Calculated properties

Ge(100)-(2×1):H,OH (one of each per dimer, OH at the same end of every dimer in a row), band of the symmetric Si-C stretch of CH3 bonded to Si (one mode per cell) at the reacting site after the step O-H* + SiMe3(NMe2) → O-SiMe3* + HNMe2, cell area 1.3 nm² by rev-vdW-DF2 (remark: the product may have lower forms) -> ω_harm 611 cm^-1
non-crystalline In-Zn oxide of metal composition In:Zn = 1:1, Zn atom (bonded to 4 O at 1.96 to 2.07 Å), pristine, quenched model 3 by HSE06 on r2SCAN geometries (remark: such values missed their lab check; a learned potential made the glass) -> ⁶⁷Zn quadrupole coupling C_Q (eQV_zz/h) 17.7 MHz
gas-phase reaction CuCp(OH2) → CuCp + H2O by PBE0-D3(BJ) -> interatomic distance from copper to the oxygen atom of the leaving ligand in the reactant 1.960 Å, total Wiberg-Mayer bond index to the leaving ligand 0.25, relaxed stretching force constant of the bond being broken 112 N/m, QTAIM charge of the leaving ligand in the reactant 0.08 e, bond snapping energy (electronic, unrelaxed fragments) 104 kJ mol⁻¹
WSi2 deposition via WO2Cl2(g) + 5 SiH2Cl2(g) → WSi2(s) + SiCl2(g) + 2 SiO(g) + 10 HCl(g) by r2SCAN+rVV10//rev-vdW-DF2 (remark: this method missed its lab check, putting depositions too far uphill) -> ZPE-uncorrected reaction energy (electronic energies only) 11.11 eV, Gibbs free energy change at 200 °C for gaseous reactants and products each at 1 bar 6.54 eV, Gibbs free energy change at 300 °C for gaseous reactants and products each at 1 bar 5.65 eV, Gibbs free energy change at 400 °C for gaseous reactants and products each at 1 bar 4.76 eV
cyclo-CH2CH2CH2CH2CH2_ads at the W(110) surface by rev-vdW-DF2 -> ZPE change on adsorption -0.07 eV, net QTAIM charge on the adsorbate -0.06 e, work function change upon adsorption at one adsorbate per 1.14 nm² -0.66 eV, upper end of the adsorbate's harmonic vibrational spectrum 3000 cm^-1
amorphous TiO2 surface with an OH density of 4.1 nm⁻², reaction [C6H6N]* + MoCl5 → Cl* + [C6H6N]MoCl4 at a full inhibitor layer of aniline (bound by aniline + OH* → C6H6N* + H2O; 2.7 per nm²), less one molecule per cell,, 1.46 nm² supercell by rev-vdW-DF2//r2SCAN+rVV10 (remark: not checked against measurements; from a constrained structure, not a true saddle; one patch of a glass that a learned potential made; the products lie above the transition state) -> transition-state level, with the zero of energy at the separated reactants -1.45 eV
dissociative (e,2e) ionization of gas-phase Hf(SH)2 to SH⁺ and neutral Hf(SH) by r2SCAN-D4//ωB97X-D3(BJ) (remark: not checked against measurements) -> 0 K thermochemical threshold energy 14.51 eV
CHCCHCO(ads) → CHCCHC(ads) + O(ads) on the Rh(111) surface by rev-vdW-DF2 (remark: not checked against measurements) -> reaction energy relative to isolated adsorbed species, without coadsorbate interactions 0.13 eV
a-Si3N4 surface bearing 4.3 NH2 groups and 4.3 NH groups per nm², reaction Mo(PhEt)2 → Mo(PhEt)* + PhEt (Mo(PhEt)2 = bis(ethylbenzene)molybdenum) at a full inhibitor layer of butanal (bound by butanal → C4H8O*; 0.9 per nm²), 1.16 nm² periodic slab, gas held at 10 Pa by transition-state theory on HSE06-D3(BJ)//r2SCAN+rVV10 (remark: not checked against measurements; crowded by its periodic images; from a constrained structure, not a true saddle; its edge-sharing tetrahedra may be unusually reactive; one patch of a glass that a learned potential made; the separated products may be too high; the slab has a lower form; with estimated vibrations) -> base-10 logarithm of the per-site net rate in s⁻¹ at 150 °C, assuming no competing reactions -12.0, base-10 logarithm of the per-site net rate in s⁻¹ at 250 °C, assuming no competing reactions -9.0, base-10 logarithm of the per-site net rate in s⁻¹ at 350 °C, assuming no competing reactions -7.6
low-density amorphous InGaZnO4 (5.53 g/cm³), Ga atom (neighbours O at 1.82, 1.86 and 1.88 Å; nearest metal In at 2.97 Å; 3.99 Å from the defect) with the most spin in its sphere at an O vacancy (charge +1; the missing O was bonded to 1 Ga and 2 Zn; nearest metals Ga at 1.8 Å, Zn at 1.9 Å, Zn at 2.2 Å, Zn at 3.2 Å and Zn at 3.5 Å) by r2SCAN meta-GGA (remark: not checked against measurements; a learned potential made the glass; this method's Ga and In couplings were 30 to 70% too small in two measured radicals; the isotropic part lacks core polarization; this form is never the stable one in HSE06) -> ⁶⁹Ga isotropic HFC constant 1633 MHz, smallest-magnitude principal value of the ⁶⁹Ga hyperfine tensor 1572 MHz, ⁶⁹Ga HFC tensor principal value of intermediate magnitude 1577 MHz, principal ⁶⁹Ga HFCC (largest in magnitude) 1750 MHz
bare Cu(111) versus amorphous HfO2 with 6.7 OH per nm², initial uptake of (cyclopentadienyl)tris(dimethylamido)hafnium after the inhibitor (dimethylamino)trimethylsilane (100 Pa; a full layer wherever it stays), precursor at 10 Pa by transition-state theory on optB88-vdW//r2SCAN+rVV10 (no better than guessing on published processes) (remark: r2SCAN+rVV10 missed its lab check on sticking probabilities; first steps on ideal surfaces, not a film's selectivity; one patch of a glass that a learned potential made; this approach missed its lab check on selectivity; uptake on Cu(111) may be too high; uptake on HfO2 is rough) -> log10 uptake rate on Cu(111) minus log10 uptake rate on HfO2 at 150 °C 22.4, log10 uptake rate on Cu(111) minus log10 uptake rate on HfO2 at 250 °C 19.5
m-Hf0.5Zr0.5O2 (011) slab in vacuum (P21/c, 3 cation layers), alternating Hf and Zr planes, bare surfaces by r2SCAN+rVV10 (remark: not checked against measurements) -> surface stress σ_s parallel to the 5.11 Å side of the cell (+ tensile, − compressive) -0.36 N/m, surface stress f_⊥ (perpendicular to the 5.11 Å cell edge, positive for tension) 4.00 N/m, absolute value of the shear surface stress τ_xy with x parallel to the 5.11 Å lattice vector 0.37 N/m